First-principles data

Eu2BN2Cl in R-3m | r²SCAN | elongation of the Wulff shape: 1 | flatness of the crystal's equilibrium form: 1.2 | surface energy weighted by Wulff facet area fractions: 0.57 J/m² | formation energy at a particle size of 5 nm: -1.593 eV/atom | equilibrium morphology sphericity: 0.89
rhombohedral Eu₂PBr in #166 | r2SCAN+rVV10 | elongation of the Wulff shape: 1 | flatness of the crystal's equilibrium form: 1.28 | surface energy weighted by Wulff facet area fractions: 0.63 J/m² | formation energy at a particle size of 5 nm: -1.671 eV/atom
rhombohedral BaOsF₆ in #148 | r²SCAN | elongation of the Wulff shape: 1.72 | flatness of the crystal's equilibrium form: 1 | area fraction of the dominant facet family in the Wulff shape: 70 % | surface energy weighted by Wulff facet area fractions: 0.30 J/m² | formation energy at a particle size of 5 nm: -2.790 eV/atom | equilibrium morphology sphericity: 0.87
tetragonal Gd₂Sb in #139 | r2SCAN+rVV10 | elongation of the Wulff shape: 1.09 | flatness of the crystal's equilibrium form: 1 | surface energy weighted by Wulff facet area fractions: 1.00 J/m² | formation energy at a particle size of 5 nm: -0.791 eV/atom | equilibrium morphology sphericity: 0.94 | A({001})/A_total from the Wulff construction: 14 %
LiGdOSe in P4/nmm | r²SCAN | elongation of the Wulff shape: 1 | flatness of the crystal's equilibrium form: 1.24 | surface energy weighted by Wulff facet area fractions: 0.72 J/m² | formation energy at a particle size of 5 nm: -2.502 eV/atom
orthorhombic HfBH in #63 | r²SCAN | elongation of the Wulff shape: 1.03 | flatness of the crystal's equilibrium form: 1.39 | area fraction of the dominant facet family in the Wulff shape: 21 % | surface energy weighted by Wulff facet area fractions: 2.32 J/m² | formation energy at a particle size of 5 nm: -0.608 eV/atom | equilibrium morphology sphericity: 0.93
orthorhombic Tb₆Ni₂Sn in #71 | r²SCAN | elongation of the Wulff shape: 1.11 | flatness of the crystal's equilibrium form: 1 | area fraction of the dominant facet family in the Wulff shape: 29 % | surface energy weighted by Wulff facet area fractions: 1.08 J/m² | equilibrium morphology sphericity: 0.96
orthorhombic ErAsSe in #62 | r²SCAN | elongation of the Wulff shape: 1.06 | flatness of the crystal's equilibrium form: 1.69 | area fraction of the dominant facet family in the Wulff shape: 50 % | surface energy weighted by Wulff facet area fractions: 0.59 J/m² | formation energy at a particle size of 5 nm: -1.528 eV/atom | equilibrium morphology sphericity: 0.85